crystal, space group, method, remark, "energy of mixing ΔE_mix (reference states: NiSiGe and PtSiGe, both in space group P4/mmm) [meV/atom]"
tetragonal Ni₃PtSi₄Ge₄, I4/mmm, r2SCAN+rVV10, doubtful: it includes the strain energy of another functional's geometry, 8.606